Calculated properties

compound & space group & system & theory & remark & result \\
\hline
Mg10GeBi & C2 & - & SCAN & doubtful: the k-mesh, or the interpolation on it, may be too coarse & electronic DOS in a window of about ±0.4 eV centered on the Fermi energy 0.420 states/eV per atom \\
Ag$_8$SbAs$_3$ & Amm2, #38 & on the lattice of Cu8SbAs3 & DFT-PBE & - & electronic DOS in a window of about ±0.4 eV centered on the Fermi energy 0.274 states/eV per atom \\
VGe$_2$Sb & P3m1, #156 & at 6 GPa & DFT (LDA) & - & electronic DOS in a window of about ±0.4 eV centered on the Fermi energy 0.705 states/eV per atom \\
HfTiNbN$_3$ & P$\bar{3}$m1, #164 & -1.5% uniaxial strain along [0001] & DFT-r2SCAN & - & electronic DOS in a window of about ±0.4 eV centered on the Fermi energy 0.381 states/eV per atom; strain energy 2.018 meV/atom; axial stress under uniaxial loading (tensile positive) -4.550 GPa \\
Au$_2$CuSn$_3$ & C2/m, #12 & -3.6% biaxial strain in the (100) plane, other dimensions held & BLYP & - & electronic DOS in a window of about ±0.4 eV centered on the Fermi energy 0.388 states/eV per atom; strain energy 25.80 meV/atom; average in-plane stress (σ$_{xx}$ + σ$_{yy}$)/2 (tensile > 0) -5.359 GPa \\
HfTi7Si7Ge & Pm & +4.5% biaxial strain in the (001) plane, other dimensions held & DFT-r2SCAN & - & electronic DOS in a window of about ±0.4 eV centered on the Fermi energy 0.438 states/eV per atom; strain energy 61.58 meV/atom; average in-plane stress (σ$_{xx}$ + σ$_{yy}$)/2 (tensile > 0) 13.05 GPa \\
TaNbP$_2$ & Fmm2, #42 & - & DFT-PBE & - & electronic DOS in a window of about ±0.4 eV centered on the Fermi energy 0.246 states/eV per atom; energy difference ΔE with respect to the Pmm2 ordered configuration 0.369 meV/atom \\
PdNi$_7$Si$_4$ & P$\bar{3}$m1, #164 & at 5 GPa & DFT-PBE & - & electronic DOS in a window of about ±0.4 eV centered on the Fermi energy 0.487 states/eV per atom \\
W$_2$Sn$_2$S$_5$Se$_3$ & Cm, #8 & - & revTPSS & doubtful: the average over energy may be far from the value at the Fermi level itself, and can even change the other way & electronic DOS in a window of about ±0.4 eV centered on the Fermi energy 0.358 states/eV per atom \\
WMo$_5$C$_6$ & Amm2, #38 & - & DFT-PBE & - & electronic DOS in a window of about ±0.4 eV centered on the Fermi energy 0.213 states/eV per atom \\
TaMoN$_2$ & P$\bar{6}$, #174 & +3% uniaxial strain along [11-20] & DFT-PBE & - & electronic DOS in a window of about ±0.4 eV centered on the Fermi energy 0.465 states/eV per atom; strain energy 8.822 meV/atom; axial stress under uniaxial loading (tensile positive) 8.506 GPa \\
Hf3NbO8 & Amm2 & -3% uniaxial strain along [010], other dimensions held & DFT-PBEsol & doubtful: the average over energy may be far from the value at the Fermi level itself, and can even change the other way & electronic DOS in a window of about ±0.4 eV centered on the Fermi energy 0.315 states/eV per atom \\
InB$_7$P$_5$As$_3$ & Cm, #8 & - & vdW-DF-C09 & - & electronic DOS in a window of about ±0.4 eV centered on the Fermi energy 0.053 states/eV per atom \\
WGeSi & Cm & -1.6% uniaxial strain along [001] & DFT-r2SCAN & - & electronic DOS in a window of about ±0.4 eV centered on the Fermi energy 0.148 states/eV per atom \\
rhombohedral Bi & R-3m & - & DFT-r2SCAN & doubtful & electronic DOS in a window of about ±0.4 eV centered on the Fermi energy 0.133 states/eV per atom \\
AlGaNAs & Pc, #7 & - & PBE+D3 & doubtful: the average over energy may be far from the value at the Fermi level itself, and can even change the other way & electronic DOS in a window of about ±0.4 eV centered on the Fermi energy 0.099 states/eV per atom \\